Relaxed structures from a DFT study of these cases:
- C on O's site with added H near the interface of amorphous HfO2 on amorphous In3GaZn2O8
- C on O's site near the interface of amorphous HfO2 on amorphous In3GaZn2O8

They can include metastable forms and reference structures, such as a clean host or a free molecule. Learned potentials proposed many of the starting structures, and made any amorphous part.

A periodic cell (CGa10HHf40In30O159Zn20, charge +2, net moment 1 μB), relaxed in r2SCAN:
261
Lattice="11 0 0 0 11 0 0 0 26.6804" pbc="T T T"
In 1.7 9.251 0.231
O 4.29 5.741 0.336
O 5.012 0.027 0.534
Ga 0.802 4.101 0.699
O 3.438 8.266 0.745
In 9.588 1.844 0.92
O 10.478 5.408 0.904
Zn 4.982 1.893 1.06
O 0.378 7.785 1.11
O 6.918 5.324 1.423
Zn 6.871 7.43 1.415
O 7.388 9.635 1.457
O 8.824 7.349 1.616
In 9.582 9.408 1.77
In 1.808 0.963 1.949
O 0.503 2.654 1.865
O 0.67 10.201 1.885
O 1.878 5.009 2.039
In 4.818 9.511 1.961
In 3.617 6.507 2.109
Zn 7.167 0.436 2.167
In 8.805 5.28 2.281
O 3.48 2.174 2.403
Zn 5.841 4.123 2.423
Ga 0.68 6.455 2.375
O 9.177 0.42 2.468
O 6.288 2.263 2.568
O 9.024 3.217 2.737
O 5.346 7.608 2.77
O 3.097 10.445 2.949
Zn 2.959 3.803 3.288
O 2.066 7.304 3.3
O 4.523 5.009 3.494
O 5.796 10.694 3.527
O 10.48 5.855 3.648
Zn 4.3 0.9 3.744
In 1.528 9.234 3.668
In 10.873 3.526 3.846
O 10.24 9.09 3.878
O 0.585 1.328 4.027
Zn 7.664 2.39 3.96
O 7.853 5.658 4.213
In 9.915 0.13 4.487
In 5.748 6.594 4.644
In 9.19 7.394 4.626
O 1.802 3.738 4.926
O 7.243 8.109 4.939
O 8.001 0.706 4.988
In 6.624 9.983 5.339
O 3.585 1.421 5.43
O 9.812 3.745 5.621
O 7.091 3.092 5.716
O 3.836 6.887 5.699
O 1.84 9.168 5.722
In 1.57 1.666 5.772
Ga 8.032 4.693 5.816
In 2.673 5.232 6.231
O 10.81 0.21 6.432
O 6.264 5.5 6.351
O 4.71 9.765 6.356
O 9.885 7.969 6.512
Ga 3.367 8.46 6.525
Ga 4.245 0.486 6.914
Zn 5.519 3.576 6.879
Zn 0.291 9.218 6.869
In 7.695 1.451 7.019
O 7.51 10.366 7.224
H 1.919 10.593 7.333
O 5.603 1.575 7.432
O 8.75 5.415 7.408
O 3.813 4.144 7.531
O 1.08 5.44 7.512
In 10.45 4.165 7.626
C 2.498 0.384 7.798
Ga 9.137 7.149 7.932
O 1.658 1.504 7.976
O 9.311 2.325 8.024
Zn 6.4 6.07 8.163
O 2.874 8.111 8.278
In 10.337 0.48 8.541
O 6.388 4.087 8.781
O 7.537 7.582 8.757
O 0.498 9.699 8.809
Zn 1.515 6.723 8.989
In 7.029 9.673 9.097
O 10.443 7.011 9.246
Zn 5.487 1.316 9.448
O 7.399 1.275 9.615
In 4.368 4.468 9.569
O 5.017 10.404 9.628
Zn 2.183 2.078 9.722
In 2.654 9.692 9.679
O 9.079 10.041 9.725
In 8.062 3.387 9.766
O 10.084 4.251 9.766
O 5.315 6.412 9.841
O 4.097 2.462 10.016
O 2.677 5.63 10.251
Ga 10.533 8.787 10.258
O 10.537 1.236 10.464
O 1.375 8.04 10.699
O 2.398 0.423 10.798
Ga 9.841 5.918 10.77
In 7.051 7.066 11.026
In 8.602 0.585 11.235
O 8.053 5.259 11.158
In 3.821 7.138 11.18
O 6.704 9.097 11.176
O 1.674 2.973 11.309
O 9.217 7.67 11.314
O 3.616 9.117 11.609
Ga 5.211 10.123 11.604
In 10.615 3.046 11.652
O 8.524 2.696 11.76
Zn 0.825 0.396 11.892
In 3.734 1.962 12.097
O 10.849 9.7 12.054
O 5.562 0.9 12.224
O 4.076 4.106 12.157
In 2.058 4.817 12.171
O 10.895 5.236 12.163
O 5.465 6.768 12.565
In 1.37 8.352 12.807
Zn 8.065 4.22 12.912
O 8.142 10.726 13.034
In 9.165 8.814 13.101
O 10.826 1.501 13.151
O 2.653 6.623 13.168
Ga 5.026 5.133 13.316
O 2.637 0.994 13.581
O 5.243 9.876 13.668
O 6.416 4.074 13.797
O 10.733 7.505 13.856
O 1.214 3.933 13.974
O 7.761 7.687 14.04
Zn 5.916 8.072 14.015
Hf 6.406 0.439 14.253
O 9.22 4.573 14.407
Hf 10.973 5.596 14.406
Zn 3.416 10.366 14.376
Zn 9.79 0.7 14.686
Hf 1.183 2.024 14.723
O 2.266 8.773 14.681
O 4.338 5.318 15.033
O 5.194 1.929 15.068
O 8.102 0.399 15.419
Hf 3.161 7.015 15.392
O 0.505 10.945 15.365
Zn 8.291 6.732 15.577
O 10.432 2.413 15.67
O 4.919 8.008 15.673
Hf 5.835 3.892 15.784
O 1.491 5.938 15.831
O 2.467 2.397 16.232
O 5.861 10.779 16.184
O 9.996 5.958 16.258
O 3.116 10.731 16.304
O 7.488 2.783 16.36
Hf 9.25 3.86 16.44
O 6.969 5.447 16.373
Hf 1.363 9.744 16.688
Hf 4.348 1.214 16.859
O 7.647 7.956 17.041
Hf 5.823 8.954 17.226
Hf 7.799 0.914 17.342
O 4.679 3.399 17.345
O 2.526 7.849 17.293
O 10.811 8.296 17.369
O 0.134 4.117 17.589
Hf 0.646 6.423 17.67
O 9.495 10.689 17.664
Hf 2.013 3.323 17.926
O 9.239 2.088 18.249
O 8.618 4.649 18.217
O 5.949 1.279 18.325
Hf 9.05 8.813 18.335
Hf 7.071 6.029 18.35
O 5.308 7.396 18.426
O 4.496 9.917 18.534
O 7.235 10.036 18.529
O 1.292 10.677 18.476
O 3.362 1.886 18.676
O 2.184 5.194 18.713
O 0.89 2.139 19.128
Hf 10.483 0.571 19.241
O 5.977 4.825 19.35
Hf 5.238 3.006 19.448
Hf 10.041 3.688 19.44
Hf 3.598 8.159 19.369
O 10.669 5.882 19.5
O 8.336 7.197 19.488
O 1.478 7.726 19.729
O 10.007 9.489 20
Hf 2.503 0.673 20.09
Hf 5.904 10.718 20.05
O 6.822 2.441 20.509
Hf 1.517 5.789 20.639
O 4.514 1.046 20.735
O 9.819 1.95 20.709
O 8.71 4.511 20.742
O 3.614 6.593 20.655
O 2.716 9.706 20.733
O 5.089 9.055 20.924
O 0.636 0.186 21.007
O 0.487 4 21.028
O 4.273 3.697 21.134
Hf 9.277 6.362 21.144
Hf 0.697 9.079 21.19
O 7.343 10.689 21.389
O 2.293 1.93 21.711
O 0.087 6.989 21.88
Hf 7.472 3.493 21.995
Hf 0.316 2.151 22.072
O 8.006 7.625 22.091
Hf 4.381 5.498 22.206
O 6.391 5.211 22.384
O 2.245 5.644 22.533
Hf 4.135 2.156 22.649
Hf 3.894 9.138 22.589
Hf 8.192 9.536 22.662
O 1.949 8.566 22.821
O 10.204 9.414 22.796
O 4.172 0.035 23.123
O 8.828 5.386 23.091
O 6.17 2.368 23.262
O 8.868 2.619 23.284
O 4.788 7.374 23.286
O 4.014 4.058 23.614
O 0.588 0.679 23.722
O 0.421 3.261 23.799
Hf 7.223 6.599 23.798
Hf 1.327 6.871 23.814
O 7.249 8.658 24.263
O 8.585 10.926 24.271
Hf 9.702 4.202 24.523
O 3.196 1.85 24.564
Hf 7.491 1.716 24.684
Hf 10.486 10.262 24.682
O 6.101 0.195 24.938
O 10.898 5.917 24.896
O 3.698 9.201 24.873
O 5.718 5.79 25.003
O 2.77 6.302 25.052
O 0.552 8.507 25.229
Hf 4.095 0.124 25.259
Hf 1.152 1.906 25.255
O 8.034 3.508 25.512
O 8.358 6.286 25.511
Hf 3.843 4.318 25.58
Hf 4.447 7.381 25.588
Hf 7.256 9.88 26.053
O 10.809 0.585 26.199
O 10.576 3.139 26.17
O 9.268 9.154 26.218
O 2.151 3.522 26.278
Zn 6.747 4.702 26.289
Hf 10.005 7.123 26.328
O 5.278 3.161 26.359
O 2.345 0.32 26.502
O 5.999 8.299 26.548
O 7.87 0.968 26.675

A periodic cell (CGa10HHf40In30O159Zn20, charge +3), relaxed in r2SCAN:
261
Lattice="11 0 0 0 11 0 0 0 26.6804" pbc="T T T"
O 5.135 3.343 0.081
In 1.693 9.259 0.204
O 4.219 5.851 0.362
O 5.016 0.043 0.52
Ga 0.74 4.113 0.746
O 3.46 8.348 0.723
In 9.556 1.876 0.928
O 10.389 5.407 0.936
O 0.454 7.694 0.981
Zn 4.882 1.811 1.25
O 6.914 5.468 1.365
Zn 6.856 7.523 1.418
O 7.309 9.725 1.494
O 8.832 7.427 1.612
In 9.521 9.485 1.751
O 0.601 10.144 1.785
In 1.754 0.916 2.003
O 0.486 2.637 1.963
Zn 5.667 4.161 1.99
In 4.792 9.594 2.001
O 1.776 5.018 2.108
In 3.541 6.621 2.129
Zn 7.104 0.51 2.262
In 8.727 5.34 2.298
Ga 0.636 6.528 2.377
O 9.133 0.489 2.462
O 6.401 2.365 2.47
O 3.456 2.047 2.644
O 5.309 7.694 2.745
O 9.069 3.332 2.849
O 3.053 10.374 2.962
Zn 3.052 3.826 3.219
O 4.561 5.068 3.345
O 1.986 7.42 3.278
O 5.646 10.819 3.631
O 10.435 5.946 3.69
In 1.394 9.356 3.735
In 10.955 3.828 3.771
O 10.137 9.12 3.858
O 0.808 0.679 4.034
Zn 7.601 2.539 3.963
Zn 3.968 0.701 4.129
O 7.806 5.706 4.248
In 9.827 0.156 4.467
In 5.666 6.648 4.566
In 9.125 7.463 4.659
O 1.898 3.802 4.796
O 7.926 0.769 4.945
O 7.174 8.152 4.883
In 6.568 10.018 5.336
O 3.764 6.851 5.609
In 1.094 1.862 5.722
O 10.418 3.121 5.677
O 3.13 1.27 5.838
O 7.151 3.176 5.786
O 1.788 9.048 5.757
Ga 7.705 4.896 5.901
In 2.698 5.169 6.207
O 6.112 5.665 6.399
O 4.741 9.621 6.428
O 10.627 0.185 6.484
O 9.835 8.023 6.535
Ga 3.329 8.386 6.51
H 2.188 10.757 6.842
Zn 0.267 9.259 6.87
In 7.763 1.428 6.978
Zn 5.482 3.395 7.013
C 2.78 0.639 7.093
O 8.92 5.388 7.173
O 7.547 10.335 7.193
O 5.705 1.489 7.391
O 1.093 5.382 7.481
Ga 4.572 0.064 7.63
In 10.498 4.074 7.616
O 3.864 4.196 7.574
O 1.859 1.551 7.747
Ga 9.168 7.086 7.912
O 9.277 2.335 8.08
Zn 6.238 6.141 8.209
O 2.898 8.034 8.294
In 10.337 0.454 8.554
O 6.425 4.093 8.786
O 7.575 7.494 8.768
O 0.57 9.711 8.803
Zn 1.528 6.638 8.946
In 7.141 9.624 9.063
O 10.466 6.984 9.239
O 5.057 10.405 9.318
Zn 2.219 1.979 9.556
In 4.379 4.427 9.618
O 7.497 1.174 9.678
O 10.101 4.249 9.747
In 2.569 9.573 9.684
O 9.145 9.992 9.735
Zn 5.652 1.321 9.81
In 8.095 3.352 9.765
O 5.313 6.383 9.905
O 4.132 2.396 9.964
O 2.677 5.606 10.245
Ga 10.555 8.746 10.255
O 10.593 1.212 10.453
O 2.413 0.366 10.684
O 1.366 8.002 10.73
Ga 9.85 5.892 10.768
In 7.066 7.034 11.055
O 6.652 9.077 11.075
O 1.725 2.921 11.192
O 8.07 5.229 11.172
In 3.808 7.099 11.214
In 8.717 0.546 11.295
O 9.221 7.646 11.317
O 3.661 9.105 11.536
In 10.666 3.019 11.637
Ga 5.24 10.033 11.741
O 8.571 2.669 11.756
Zn 0.889 0.363 11.885
In 3.656 1.926 12.029
O 5.509 0.854 12.074
O 4.103 4.077 12.105
In 2.067 4.768 12.138
O 10.916 5.204 12.148
O 10.851 9.687 12.061
O 5.473 6.758 12.586
In 1.343 8.311 12.832
Zn 8.089 4.182 12.916
O 8.097 10.659 13.025
O 10.828 1.453 13.13
O 2.652 6.585 13.142
In 9.179 8.779 13.118
Ga 5.042 5.094 13.298
O 2.605 0.919 13.512
O 5.268 9.859 13.685
O 6.427 4.035 13.784
O 1.234 3.866 13.919
O 10.725 7.456 13.862
O 7.77 7.641 14.029
Zn 5.93 8.016 14.077
Hf 6.432 0.437 14.3
O 9.248 4.519 14.406
Hf 10.993 5.541 14.396
Zn 3.411 10.346 14.393
Zn 9.82 0.668 14.718
Hf 1.194 1.973 14.726
O 2.291 8.741 14.652
O 5.191 1.907 15.048
O 4.351 5.3 15.009
O 8.121 0.386 15.421
Hf 3.162 6.991 15.391
O 0.529 10.907 15.36
Zn 8.316 6.723 15.592
O 10.463 2.385 15.668
O 4.912 7.999 15.694
Hf 5.845 3.887 15.783
O 1.508 5.882 15.813
O 2.479 2.375 16.216
O 10.014 5.936 16.239
O 5.878 10.775 16.181
O 7.495 2.765 16.343
O 3.126 10.717 16.3
Hf 9.266 3.836 16.447
O 6.967 5.446 16.365
Hf 1.375 9.721 16.728
Hf 4.352 1.208 16.871
O 7.656 7.956 17.036
Hf 5.829 8.947 17.246
O 4.683 3.382 17.328
O 2.495 7.833 17.255
Hf 7.811 0.915 17.361
O 10.809 8.286 17.37
O 0.143 4.11 17.58
Hf 0.654 6.41 17.657
O 9.506 10.697 17.669
Hf 2.022 3.322 17.912
O 9.248 2.102 18.236
O 8.63 4.655 18.2
O 5.958 1.283 18.331
Hf 7.085 6.027 18.348
Hf 9.057 8.817 18.344
O 5.318 7.404 18.445
O 4.504 9.928 18.528
O 7.24 10.039 18.528
O 1.299 10.679 18.486
O 3.367 1.886 18.674
O 2.193 5.186 18.709
O 0.904 2.151 19.126
Hf 10.494 0.583 19.25
O 5.973 4.825 19.322
Hf 10.053 3.701 19.446
Hf 3.634 8.176 19.433
Hf 5.235 3.015 19.467
O 10.687 5.894 19.486
O 8.347 7.201 19.482
O 1.516 7.744 19.74
O 10.016 9.5 20.002
Hf 2.506 0.707 20.121
Hf 5.9 10.739 20.052
O 6.83 2.469 20.508
Hf 1.531 5.801 20.64
O 4.519 1.071 20.745
O 9.828 1.966 20.7
O 8.706 4.532 20.721
O 3.629 6.587 20.677
O 2.724 9.742 20.752
O 5.079 9.066 20.923
O 0.638 0.209 21.017
O 0.477 4.019 21.038
Hf 9.286 6.374 21.147
O 4.293 3.722 21.167
Hf 0.71 9.097 21.198
O 7.345 10.71 21.372
O 2.291 1.967 21.733
O 0.096 7.003 21.871
Hf 7.47 3.534 21.996
Hf 0.305 2.177 22.096
O 8.01 7.641 22.073
Hf 4.368 5.517 22.265
O 6.382 5.247 22.383
O 2.231 5.643 22.541
Hf 3.894 9.173 22.617
Hf 8.218 9.555 22.632
Hf 4.135 2.192 22.684
O 1.964 8.566 22.817
O 10.229 9.437 22.783
O 4.149 0.077 23.136
O 8.814 5.402 23.078
O 6.178 2.399 23.259
O 8.895 2.648 23.253
O 4.821 7.415 23.291
O 0.614 0.711 23.734
O 4.026 4.074 23.674
O 0.415 3.289 23.827
Hf 7.189 6.651 23.778
Hf 1.313 6.884 23.818
O 7.267 8.705 24.233
O 8.602 10.949 24.221
Hf 9.692 4.235 24.523
Hf 7.53 1.712 24.641
O 3.22 1.897 24.62
Hf 10.492 10.297 24.676
O 6.094 0.238 24.921
O 10.882 5.938 24.906
O 3.676 9.234 24.864
O 5.682 5.814 25.015
O 2.774 6.324 25.033
O 0.53 8.539 25.193
Hf 4.083 0.153 25.281
Hf 1.153 1.937 25.287
O 7.997 3.519 25.475
O 8.335 6.288 25.483
Hf 3.812 4.384 25.649
Hf 4.437 7.434 25.618
Hf 7.24 9.937 26.05
O 10.8 0.624 26.189
O 10.547 3.162 26.206
Zn 6.865 4.853 26.23
O 9.244 9.19 26.218
O 2.108 3.577 26.32
Hf 9.984 7.158 26.329
O 2.342 0.362 26.532
O 6.035 8.326 26.498
O 7.903 0.981 26.608

A periodic cell (CGa10HHf40In30O159Zn20, charge +1), relaxed in r2SCAN:
261
Lattice="11 0 0 0 11 0 0 0 26.6804" pbc="T T T"
In 1.705 9.251 0.241
O 4.298 5.728 0.329
O 5.029 0.007 0.526
Ga 0.811 4.09 0.709
O 3.443 8.257 0.737
In 9.592 1.838 0.928
O 10.488 5.401 0.897
Zn 5.014 1.879 1.053
O 0.376 7.785 1.109
O 6.93 5.307 1.426
Zn 6.878 7.419 1.416
O 7.407 9.631 1.457
O 8.828 7.337 1.6
In 9.596 9.397 1.775
O 0.511 2.637 1.868
O 0.685 10.197 1.897
In 1.821 0.96 1.978
O 1.886 4.997 2.041
In 4.817 9.502 1.967
In 3.627 6.486 2.106
Zn 7.19 0.411 2.216
In 8.82 5.271 2.287
O 3.5 2.175 2.376
Zn 5.864 4.109 2.443
Ga 0.69 6.449 2.372
O 9.199 0.411 2.472
O 6.309 2.249 2.569
O 9.041 3.207 2.738
O 5.351 7.597 2.757
O 3.107 10.439 2.961
Zn 2.978 3.78 3.316
O 2.081 7.303 3.276
O 4.536 4.999 3.489
O 5.803 10.681 3.524
O 10.486 5.858 3.64
Zn 4.325 0.909 3.739
In 1.54 9.223 3.689
In 10.897 3.508 3.865
O 10.245 9.079 3.872
Zn 7.685 2.389 3.975
O 0.62 1.335 4.073
O 7.857 5.652 4.21
In 9.934 0.125 4.497
In 5.751 6.595 4.646
In 9.19 7.389 4.627
O 1.81 3.754 4.927
O 7.241 8.115 4.913
O 8.009 0.695 4.984
O 3.617 1.504 5.386
In 6.614 9.981 5.36
O 9.814 3.76 5.613
O 7.109 3.084 5.721
O 3.849 6.882 5.692
O 1.825 9.072 5.728
In 1.605 1.653 5.847
Ga 8.039 4.688 5.821
In 2.67 5.241 6.239
O 6.272 5.493 6.342
O 4.691 9.771 6.323
O 10.803 0.149 6.423
O 9.879 7.926 6.51
Ga 3.376 8.443 6.556
Ga 4.196 0.515 6.882
Zn 5.516 3.553 6.87
Zn 0.283 9.189 6.878
In 7.713 1.433 7.037
O 7.527 10.347 7.225
H 2.007 10.594 7.182
O 5.613 1.557 7.39
O 8.743 5.379 7.431
O 3.816 4.142 7.521
O 1.073 5.434 7.514
In 10.462 4.142 7.629
C 2.539 0.26 7.859
Ga 9.135 7.117 7.937
O 1.591 1.459 7.996
O 9.356 2.304 8.002
Zn 6.383 6.058 8.154
O 2.905 8.052 8.306
In 10.405 0.484 8.537
O 6.372 4.085 8.777
O 7.535 7.564 8.757
O 0.428 9.637 8.805
Zn 1.498 6.744 8.981
In 7.051 9.651 9.104
O 10.433 6.985 9.254
Zn 5.489 1.333 9.399
O 7.407 1.338 9.589
In 4.347 4.456 9.566
In 2.65 9.825 9.58
O 5.111 10.426 9.639
Zn 2.165 2.036 9.714
In 8.053 3.411 9.767
O 10.069 4.245 9.773
O 5.306 6.403 9.82
O 9.055 10.058 9.754
O 4.086 2.45 9.997
O 2.667 5.632 10.244
Ga 10.514 8.778 10.266
O 10.532 1.227 10.478
O 1.358 8.035 10.715
Ga 9.833 5.916 10.777
O 2.408 0.467 10.927
In 7.021 7.05 11.027
In 3.779 7.203 11.065
In 8.579 0.602 11.217
O 8.039 5.258 11.163
O 6.71 9.073 11.215
O 1.659 3.013 11.275
O 9.203 7.663 11.313
O 3.609 9.159 11.54
In 10.617 3.046 11.64
Ga 5.22 10.133 11.585
O 8.526 2.702 11.771
Zn 0.789 0.387 11.905
In 3.707 1.943 12.081
O 10.817 9.7 12.067
O 5.563 0.908 12.238
O 4.061 4.091 12.152
In 2.055 4.837 12.162
O 10.882 5.245 12.174
O 5.395 6.783 12.533
In 1.349 8.359 12.805
Zn 8.065 4.219 12.917
O 8.124 10.747 13.029
In 9.124 8.821 13.085
O 10.834 1.518 13.167
O 2.603 6.626 13.211
Ga 4.998 5.145 13.293
O 2.673 1.048 13.661
O 5.22 9.881 13.667
O 6.408 4.118 13.793
O 10.704 7.523 13.87
O 1.216 3.953 13.98
O 7.727 7.687 14.034
Zn 5.877 8.07 13.983
Hf 6.398 0.439 14.236
O 9.212 4.598 14.415
Hf 10.972 5.616 14.402
Zn 3.405 10.381 14.381
Zn 9.789 0.722 14.693
Hf 1.189 2.054 14.724
O 2.249 8.794 14.686
O 4.327 5.323 15.025
O 5.212 1.945 15.076
O 8.097 0.409 15.416
Hf 3.146 7.014 15.371
O 0.499 10.966 15.382
Zn 8.284 6.738 15.565
O 10.425 2.432 15.682
O 4.905 8.009 15.666
Hf 5.831 3.906 15.771
O 1.483 5.946 15.847
O 2.467 2.419 16.249
O 5.854 10.784 16.184
O 9.992 5.972 16.267
O 3.115 10.742 16.323
O 7.489 2.799 16.363
Hf 9.248 3.878 16.439
O 6.967 5.457 16.378
Hf 1.361 9.756 16.682
Hf 4.348 1.233 16.851
O 7.641 7.963 17.038
Hf 5.814 8.957 17.211
Hf 7.793 0.924 17.335
O 4.689 3.414 17.348
O 2.52 7.855 17.301
O 10.805 8.308 17.374
O 0.129 4.126 17.603
Hf 0.641 6.438 17.675
O 9.489 10.696 17.666
Hf 2.006 3.333 17.939
O 8.611 4.653 18.225
O 5.944 1.285 18.323
O 9.232 2.089 18.262
Hf 7.066 6.035 18.349
Hf 9.042 8.821 18.332
O 5.302 7.398 18.42
O 4.495 9.913 18.539
O 7.229 10.041 18.525
O 1.287 10.681 18.484
O 3.363 1.9 18.682
O 2.183 5.205 18.723
O 0.886 2.14 19.135
Hf 10.477 0.573 19.244
Hf 5.239 3.013 19.444
Hf 10.035 3.689 19.442
O 5.974 4.837 19.362
Hf 3.588 8.158 19.352
O 10.663 5.886 19.508
O 8.332 7.203 19.488
O 1.466 7.728 19.73
O 10.002 9.493 20.002
Hf 5.903 10.716 20.046
Hf 2.502 0.673 20.084
O 6.823 2.448 20.509
Hf 1.511 5.793 20.643
O 4.515 1.046 20.734
O 9.817 1.951 20.718
O 8.71 4.513 20.748
O 3.609 6.604 20.657
O 2.717 9.704 20.729
O 5.097 9.057 20.928
O 0.637 0.187 21.011
O 0.487 4.001 21.031
O 4.269 3.698 21.13
Hf 9.276 6.366 21.143
Hf 0.695 9.082 21.189
O 7.344 10.692 21.386
O 2.295 1.929 21.709
O 0.084 6.991 21.885
Hf 7.473 3.494 21.999
Hf 0.319 2.151 22.074
O 8.005 7.628 22.092
Hf 4.381 5.499 22.199
O 6.391 5.212 22.384
O 2.246 5.645 22.534
Hf 4.137 2.154 22.645
Hf 3.898 9.135 22.584
Hf 8.191 9.54 22.663
O 1.95 8.567 22.818
O 10.204 9.414 22.797
O 4.171 0.033 23.12
O 8.828 5.385 23.094
O 6.171 2.368 23.26
O 8.869 2.62 23.287
O 4.791 7.37 23.284
O 4.015 4.059 23.608
O 0.59 0.678 23.725
O 0.424 3.258 23.802
Hf 7.224 6.6 23.799
Hf 1.33 6.873 23.817
O 7.248 8.661 24.263
O 8.588 10.93 24.269
Hf 9.707 4.2 24.526
O 3.2 1.849 24.561
Hf 7.493 1.717 24.688
Hf 10.487 10.258 24.686
O 6.104 0.196 24.932
O 10.9 5.917 24.892
O 3.709 9.197 24.867
O 5.723 5.786 25.002
O 2.773 6.302 25.052
O 0.559 8.508 25.23
Hf 4.098 0.119 25.258
Hf 1.157 1.899 25.262
O 8.039 3.51 25.513
O 8.36 6.287 25.509
Hf 3.851 4.306 25.577
Hf 4.452 7.377 25.588
Hf 7.256 9.883 26.062
O 10.816 0.576 26.203
O 10.58 3.13 26.172
O 9.27 9.151 26.212
O 5.29 3.142 26.338
O 2.153 3.521 26.273
Zn 6.747 4.699 26.292
Hf 10.005 7.121 26.329
O 2.353 0.316 26.502
O 6.008 8.291 26.548
O 7.879 0.967 26.669
